PBEsol on r2SCAN geometries predicts that Ag on Si's site in TiSi2 (space group Fddd) (remark: not checked against measurements) has a solution energy (against bulk Ag and bulk Si) of 2.46 eV.
LDA on rescaled PBEsol geometries gives the open step along [1-100] on the (0001) surface of Ru (space group P63/mmc) (unreconstructed, one layer high, from the vicinal (11-28) surface with terraces 5.4 Å wide, mean of two alternating steps) (remark: the same calculation in r2SCAN+rVV10 missed its lab check) a step formation energy per period of 1291 meV and a step formation energy per length of 278.5 meV/Å.
ωB97M-V/C-PCM//B3LYP-D4 predicts that the aqueous cleavage of the Si-N bond of Si(NH2)2(OH)-NH2 (a cluster model of silicon nitride) by OH⁻ (3 further explicit waters, etchant at 1 mol/L, associative path) (remark: this method missed its lab check; ωB97M-V's Si-N barriers are far below those from measured etch rates) has a Gibbs energy barrier at 25 °C (largest rise from the reactants or any minimum reached first) of 71.1 kJ/mol and a log10 of the Eyring rate per bond in s⁻¹ (25 °C, 1 mol/L of etchant) of 0.3.
LC-ωPBE + transition-state theory with a kT/h prefactor gives a Ge dangling bond bonded to two Si atoms and one Ge atom near the interface between SiO2 and fully relaxed Si0.25Ge0.75(001) (0.9 Å into the Si0.25Ge0.75 from interface 1, total charge 0, reaction: Ge• + H2 → Ge-H + H) (remark: one path at one site in one model; the released atom ends up bonded, not free; the same calculation in HSE06 missed its lab check) a log10 of the zero-point-corrected forward rate per second (at 125 °C) of 0.3 and a log10 of the zero-point-corrected forward rate per second (at 400 °C) of 5.7.
harmonic transition-state theory on r2SCAN+rVV10//rev-vdW-DF2 gives the loss of one N(CH3)2 ligand from Al(N(CH3)2)3Cl* to form Al(N(CH3)2)2Cl* + N(CH3)2* on the Al-terminated RuAl(100) facet (remark: the same calculation in rev-vdW-DF2 missed its lab check on barriers) a log10 of the forward rate constant in s⁻¹ (200 °C) of 5.9, a log10 of the forward rate constant in s⁻¹ (300 °C) of 7.1, a log10 of the forward rate constant in s⁻¹ (400 °C) of 7.9 and a log10 of the backward rate constant in s⁻¹ (300 °C, per site at unit coverages) of 6.1.
r2SCAN predicts that a Zn atom (bonded to 5 O; to 4 O without the defect; 2.46 Å from the defect) at interstitial H (charge -1; as a hydroxyl; nearest metals Ga at 2.4 Å, Zn at 2.5 Å, Zn at 2.5 Å, In at 2.6 Å and In at 3.1 Å) in amorphous InGaZnO4 of low density (5.24 g/cm³) (remark: not checked against measurements; a learned potential made the glass; metals trap two of the electrons, and in HSE06 such forms are almost never as stable as charge +1; includes a lasting rearrangement of the glass; without the cell's charged background, about 0.2 eV higher per unit of positive charge; with the core hole its sign may differ) has an initial-state Zn 1s binding-energy shift (relative to its element's mean in the defect-free film) of -0.11 eV and an initial-state Zn 1s binding-energy shift (relative to the same atom without the defect) of -0.76 eV.
HSE06 gives a Si atom (bonded to 4 Si at 2.36 to 2.37 Å; 8.7 Å into the Si from the interface) in a stack of SiO2 on Si(001) under 1.5% biaxial tension (remark: one small model of the interface) an intrinsic-atomic-orbital (IAO) charge of Si (ground state) of 0.00 e.
r2SCAN+rVV10 predicts that fluorine adatom on the clean AlN (10-10) surface (θ = 1.08 nm⁻²) (remark: not checked against measurements) has an adsorption energy (negative if bound) of -4.81 eV and an adsorption energy (against half a free F2 molecule) of -3.95 eV.
RPBE ΔSCF on r2SCAN+rVV10 geometries predicts that a C atom (bonded to 2 O and C, and to Si of the surface) of intact adsorbed EtCOOH on clean NiSi(010) slab (Miller indices referred to the Pnma cell with b shortest) (θ = 0.89 nm⁻²) (remark: not checked against measurements; the thin slab distorts; the surface is metastable, as it has a lower form; at best metastable, as a reacted form is lower; a bond of the surface opens) has a core-level C 1s binding-energy shift (relative to C bonded to 2 O and C in gaseous EtCOOH, after adding the adsorbate-free surface's work function) of -3.50 eV.
HSE06-D3(BJ)//r2SCAN+rVV10 gives MoCl5 adsorbed on a full inhibitor layer of CF3C2H4SH (bound by CF3C2H4SH + OH* → C3H4SF3* + H2O; 2.7 per nm²) on a-Al2O3 slab with 7.2 surface OH per nm² (lateral cell area: 1.11 nm²) (remark: not checked against measurements; one patch of a glass that a learned potential made; the slab has a lower form) a molecular adsorption energy (negative if bound) of -1.95 eV.
transition-state theory on rev-vdW-DF2//r2SCAN+rVV10 predicts that the reaction Et2S → C4H9S* + H* (by C-H scission; Et2S = diethyl sulfide) on Cu (111), bare (supercell area 0.88 nm², p_gas = 10 Pa) (remark: this method missed its lab check on sticking probabilities; assumes that the H is carried off) has a log10 of the net rate per site in s⁻¹, ignoring competing reactions (150 °C) of -4.1, a log10 of the net rate per site in s⁻¹, ignoring competing reactions (250 °C) of -3.3, a log10 of the net rate per site in s⁻¹, ignoring competing reactions (350 °C) of -2.7 and a log10 of the net rate per site in s⁻¹, ignoring competing reactions (450 °C) of -2.2.
r2SCAN predicts that fcc Ir(100) with 7.6 C atoms per nm², deposited at random and annealed (mean of 2 samples, 118 Å² surface cell) has a mean Ir-C bond length between added atoms and the substrate of 2.04 Å.
r2SCAN+rVV10 predicts that SiH4 on an isolated monolayer of WSe2 (molecular adsorption, coverage 0.66 nm⁻²) has a net Bader charge on the adsorbate of -0.01 e and a vacuum level shift on adsorption of 0.00 eV.
r2SCAN + T-matrix and Boltzmann transport predicts that an iron interstitial defect in cubic boron arsenide (neutral defect with 2 unpaired electrons, concentration 1 × 10²⁰ cm⁻³) (remark: this method missed its lab check; leaves out scattering by the defect's spin or reorientation) has a lattice thermal conductivity at 200 K of 206 W/(m K), a lattice thermal conductivity at 400 K of 117 W/(m K) and a lattice thermal conductivity at 600 K of 90.2 W/(m K).
HSE06 ΔSCF on r2SCAN+rVV10 geometries gives an F atom (bonded to Xe, and to Si of the surface) of intact adsorbed XeF2 on dried amorphous SiO2, with strained, exposed Si and 1.4 free OH per nm² (coverage 0.69 per nm²) (remark: its lab check passed, but had no case like this; one small patch, and a learned potential made the glass; the surface is metastable, as it has a lower form; at best metastable, as a reacted form is lower; less sure, as electrons probably drifted into a level that the hole pulls down) a core-level F 1s binding energy (from the vacuum level of the adsorbate-free surface, calibrated to one measured line) of 692.80 eV.
r2SCAN predicts that wurtzite GaN with Zn on 4.17% of the cation sites and Ti on 4.17% of the cation sites (stress-free, one quasi-random Ga44Zn2Ti2N48 cell, single domain) (remark: the same calculation in r2SCAN+rVV10 missed its lab check) has a piezoelectric constant d33 of 2.7 pm/V, a piezoelectric constant d31 of -1.4 pm/V, a piezoelectric constant d15 of -2.7 pm/V and a piezoelectric constant d33,f of a clamped film (along c) of 1.97 pm/V.
ωB97M-V/SMD//B3LYP-D4 predicts that the intermediate in the aqueous cleavage of the Si-Cl bond of SiH3-Cl by HF2⁻ (3 further explicit waters, etchant at 1 mol/L, associative path; at this point: adduct) has a Si-Cl Wiberg bond order (bond to the leaving group) of 0.30, an intrinsic atomic orbital charge on the central Si of 0.98 e, an intrinsic atomic orbital charge on the leaving Cl of -0.72 e and a Si-F Wiberg bond order (new bond) of 0.49.
ωB97M-V/C-PCM//B3LYP-D4 with no outer waters predicts that the aqueous ligand substitution [Zr(C2H4NO2)(OH)3(H2O)] + C2H5NO2 → [Zr(C2H4NO2)2(OH)2(H2O)] + H2O (ligand, in any protonation state: glycinate) (remark: not checked against measurements, and ωB97M-V/SMD's mean absolute error on binding constants is 8.1 log units) has a log10 of the equilibrium constant at 25 °C of 5.3.
LDA on r2SCAN+rVV10 geometries predicts that a short-circuited VN(001)/wurtzite AlN(0001)/VN(001) capacitor (sharp-interface monodomain model, 8 cation planes, VN (NaCl prototype, Fm-3m) strained to the film's in-plane cell) (remark: not checked against measurements; the electrode is strained by up to 7.3%; an electrode reconstructed; sensitive to spin) has an out-of-plane electric field in the film (negative if it opposes the polarization) of 0.7 MV/cm.
ωB97M-V/SMD//B3LYP-D4 gives the second transition state in the aqueous oxidation of the Si-Si bond of SiH(SiH3)(OH)-SiH3 (a cluster model of silicon) by peracetic acid (3 further explicit waters, etchant at 1 mol/L, multistep oxidation; at this point: Si-O forms, Si-Si breaks and O-O breaks) a Si-Si Wiberg bond order (bond to the leaving group) of 0.78, an intrinsic atomic orbital charge on the central Si of 0.84 e and an intrinsic atomic orbital charge on the leaving Si of 0.33 e.
HSE06 predicts that an iron interstitial defect in zinc-blende Si0.5Ge0.5 (alloy with ordered site occupancy, spin-only moment 3 μ_B at charge state +1, 2 μ_B at charge state 0) (remark: from an extrapolated curve; such barriers missed their lab check, and real ones can be far lower) has a classical capture barrier from the configuration-coordinate curves (hole capture at charge 0) of 0.78 eV.
PBEsol at r2SCAN's lattice gives a nitrogen interstitial defect complexed with a hydrogen interstitial defect in 4H-silicon carbide (4H, q = +1, Cs symmetry) a bond length H-C (at the defect) of 1.112 Å and a bond length N-C (at the defect) of 1.355 Å.
RPBE gives Cu at the Σ3 (111)[1-10] symmetric tilt grain boundary in bcc Mo (one solute atom per 0.69 nm²) (remark: only its sign in r2SCAN was checked against measurements) a Rice-Wang change in the work of separation per solute atom (negative if embrittling) (solute left where the cleavage finds it) of -0.35 eV.
r2SCAN-D4//ωB97X-D3(BJ) gives the electron-attachment-induced cleavage of vapor-phase CHFBr into neutral CHF and the atomic bromine anion (remark: not checked against measurements) a thermochemical threshold energy at 0 K of -0.22 eV.